Within WC, Li₄PbSe₂I₂ (P4/mmm) is found to have a mh* (harmonic average over directions) of 0.945 m_e. Ga₄Se₃S (P3m1) was studied in PBEsol+D3, where its mh* (harmonic average over directions) equals 0.284 m_e. Hf₃TiS₈ (Pmm2) was studied in DFT-PBE, where its mh* (harmonic average over directions) equals 0.415 m_e, its modulus of rigidity (Hill average) equals 10.04 GPa, its polycrystalline Young's modulus (Hill) equals 24.71 GPa, its Hill-averaged Poisson ratio equals 0.230 and its longitudinal wave velocity of the polycrystalline aggregate equals 2.557 km/s. MgZnSe₂ (Cm) was studied in DFT-PBEsol, where its mh* (harmonic average over directions) equals 0.365 m_e. Within DFT-PBEsol, Ba3Ge2 (P43212) (on the lattice of Ba3Sn2) (remark: doubtful: the gap is so narrow that the bands may be inverted) is found to have a mh* (harmonic average over directions) of 0.745 m_e. Within DFT-PBEsol, Mg₃PAs (Pmm2) (remark: doubtful) is found to have a mh* (harmonic average over directions) of 0.331 m_e. A 2D sheet of GeBi₂Te₄ was studied in DFT-PBE, where its mh* (harmonic average over directions) equals 0.439 m_e. Sc4InAl3N8 (C2/m) (+0.5% uniaxial strain along [100]) was studied in DFT-PBE, where its mh* (harmonic average over directions) equals 0.460 m_e, its E_strain equals 0.203 meV/atom and its uniaxial stress (+ tensile, − compressive) equals 1.202 GPa. MoWS4 (C2/m) (+0.5% biaxial strain in the (100) plane) was studied in GFN1-xTB (tight binding), where its mh* (harmonic average over directions) equals 1.021 m_e. Within DFT-PBEsol, Ge₃N₄ (I4̄3d) (-1.5% equibiaxial strain in (111)) (remark: doubtful) is found to have a mh* (harmonic average over directions) of 1.438 m_e. Within DFT-PBE, PbGeSeTe (R3m) is found to have a mh* (harmonic average over directions) of 0.110 m_e. Within DFT (LDA), LiAlSe₂ (R3̄m) is found to have a mh* (harmonic average over directions) of 0.478 m_e, a modulus of rigidity (Hill average) of 42.08 GPa, a polycrystalline Young's modulus (Hill) of 101.5 GPa, an elastic stiffness constant C11 of 143.5 GPa and an elastic stiffness constant C12 of 35.15 GPa. Ba₃SnNb₂O₉ (P3̄m1) (+0.75% shear, axes [112̄0] and [11̄00]) was studied in DFT-PBEsol, where its mh* (harmonic average over directions) equals 0.487 m_e, its E_strain equals 0.158 meV/atom and its shear component of the stress tensor equals 0.448 GPa. Within RPBE, InGa₃O₆ (Cm) is found to have a mh* (harmonic average over directions) of 3.232 m_e. HfSnS₄ (P3̄m1) (uniaxial [112̄0] strain of +1.6%, laterally clamped) was studied in rev-vdW-DF2, where its mh* (harmonic average over directions) equals 0.774 m_e, its E_strain equals 2.161 meV/atom and its uniaxial stress (+ tensile, − compressive) equals 2.030 GPa. Within PBEsol+D3(BJ), Ga₂AlPAs₂ (I4̄m2) is found to have a mh* (harmonic average over directions) of 0.182 m_e.